Simulation summary

crystal & space group & system & functional & remark & result \\
\hline
Ag$_{2}$TaNbO$_{6}$ & R3 & -3% (0001) biaxial strain & GGA-PBEsol & - & strain energy per atom 17.88 meV/atom; ⟨σ$_{∥}$⟩ (tension positive) -8.177 GPa \\
CsTiOSe & Pmm2 & - & LDA & - & N(E) within ~0.2 eV of E$_{F}$ 0.631 states/eV per atom; Fermi velocity averaged over the Fermi surface 1.991 10⁵ m/s; spin polarisation near the Fermi level 48.33 %; largest on-site spin moment 0.720 Bohr magnetons \\
AlInO3 & R3c & +1.6% biaxial strain in the (0001) plane, other dimensions held & GGA-PBEsol & doubtful & m$_{h}$* (harmonic average over directions) 3.436 m₀ \\
K$_{4}$CdP$_{2}$ & R$\bar{3}$m & ε_[11$\bar{2}$0] = -1.6%, uniaxial & GGA-PBEsol & - & conduction-band effective mass 0.27 m₀ \\
PdNi2 & Immm & - & GGA-PBE & - & net spin moment 0.58 μ_B/atom \\
Sb2Te3 & - & sheet & CHGNet 0.3.0 (machine-learned potential) & without LO-TO splitting & ω$_{max}$(Γ) 116 cm^-1 \\
Zr$_{4}$CoIr$_{3}$Sb$_{4}$ & P$\bar{4}$3m & at the lattice parameters of Ti$_{4}$CoIr$_{3}$Sb$_{4}$ & LDA & - & calculated smallest direct gap 1.459 eV \\
RbVMnO$_{6}$ & Imma & - & LDA & - & net spin moment 0.11 μ_B/atom \\
CdZnIn$_{4}$O$_{8}$ & F$\bar{4}$3m & +2% (110) biaxial strain & GGA-PBEsol & - & calculated E$_{g}$ 0.94 eV \\
AgGaSSe & Cc & - & GGA-PBEsol & - & cell length a 8.172 angstrom; lattice parameter b 8.190 angstrom; c-axis length 6.710 angstrom; theoretical density 5.323 g cm⁻³; mean NN distance 2.370 angstrom; β (conventional cell) 126.7 degrees \\
gallium antimonide & - & external pressure of 2 GPa & LDA & - & cell volume per atom 26.9 A^3/atom \\
CdZnS$_{2}$ & P$\bar{4}$m2 & ε = +2% along [110], all other strain components zero & GGA-PBE & - & m$_{h}$* (harmonic average over directions) 0.336 m₀ \\